crystal	space group	case	functional	remark	total spin moment m_s of the cell [Bohr magnetons]	largest local spin magnetic moment μ_spin [Bohr magnetons]
Sn₂Ca₆NF	I4/mmm, tetragonal	As_{Sn} defect, 1 in 6	HSE	doubtful	0.000	0.000
Ga₃Fe	P4₂/mnm, tetragonal	Cu_{Fe} defect, 1 in 8	r²SCAN	doubtful	3	0.944
cinnabar (HgS)	-	Fe_{Hg} defect, 1 in 12	rVV10	-	4	3.226
La3ScO6	Cmc21	P substituting for O (site 1 of 4), 1 in 24	r2SCAN+D3(BJ)-ATM	-	1	0.443
Mo2CrS2Se4	P3m1	Sb substituting for Se (site 2 of 4), 1 in 16	LDA	doubtful	0.000	0.000
SiO2	Ibam	Fe substituting for Si (site 2 of 2), 1 in 12	r2SCAN+rVV10	-	4	3.118
demicheleite-(Br) (BiSBr)	Pnma, orthorhombic	Se_{Br} defect, 1 in 8	r2SCAN+rVV10	-	1	0.485
V₃O₇	Pmmn, orthorhombic	neutral Va_{V} defect (7-fold site), 40-atom cell	BEEF-vdW	-	1.001	0.827